DFT results

According to rMS-RPBEl, CoMn [P4/mmm] (on the lattice of IrMn) has a net spin moment of 0.70 μB/atom.
At the PBEsol+SOC level, hexagonal Mg2LaSmCu4 [P-6m2, hexagonal] (-0.5% uniaxial strain along [0001]) shows a net spin moment of 0.75 μB/atom.
At the HSE12s level, tetragonal Gd2Cu2In [P4/mbm, tetragonal] shows a net spin moment of 3.09 μB/atom.
At the LDA level, tetragonal Fe5Co2Sn [I4/mmm, tetragonal] shows a net spin moment of 1.90 μB/atom.
At the PBEsol+SOC level, hexagonal FeCoSi [P6_3/mmc, hexagonal] shows a net spin moment of 0.72 μB/atom.
At the LDA level, monoclinic Cu2NiO2 [C2/c, monoclinic] (spins up-up-down-down) shows a net spin moment of 0.00 μB/atom.
According to PBEsol+U+SOC, trigonal Pu2O2S [P-3m1, trigonal] (+2.4% uniaxial strain along [0001]) has a net spin moment of 1.86 μB/atom.
According to r²SCAN, orthorhombic AgFeSnSe4 [Imma, orthorhombic] (+2% biaxial strain in the (001) plane, other dimensions held) has a net spin moment of 0.14 μB/atom.